Computed values

| crystal | case | theory | computed Eg [eV] | experimental value |
|---|---|---|---|---|
| Rh2O3(II)-type In2O3(010) surface | thickness t = 11.0 Å | PBE0@PBE | 2.33 | bulk In2O3 (cubic, Ia-3): band gap 2.8 eV |